DFT results

We ran PBEsol on the neutral vacancy (Vac(Ge)) (site 2 of 2) in 4H-germanium (P63/mmc, No. 194) (vs. pure elements, 32 atoms/cell) (remark: doubtful) and found that its ΔEf is 2.17 eV.

When a neutral O vacancy (next to 3 Al and 1 Cu) in Cu2GaAlO4 (C2/m) (under +2.4% of biaxial strain in the (10-10) plane, 32-atom cell, from the pure elements) is calculated with r2SCAN (remark: doubtful: it includes the strain energy of another functional's geometry), the ΔEf is 6.25 eV.